{"formula": "aluminum tantalate (AlTaO4)", "sg": "I-4m2", "xc": "DFT-PBEsol", "direction-averaged hole mass mh (harmonic mean) [m_0]": 2.510}
{"formula": "ordered SnCd0.5Zn0.5O2", "sg": "Pm", "xc": "DFT-PBEsol", "direction-averaged hole mass mh (harmonic mean) [m_0]": 1.717}
{"formula": "HfPbCa2O6", "sg": "I4/m", "xc": "DFT-PBE", "remark": "doubtful", "direction-averaged hole mass mh (harmonic mean) [m_0]": 5.090}
{"formula": "ordered Zr0.5Ti0.5O2", "sg": "P2_1/m", "case": "external pressure of 9 GPa", "xc": "GLLB-SC", "remark": "doubtful", "direction-averaged hole mass mh (harmonic mean) [m_0]": 1.395}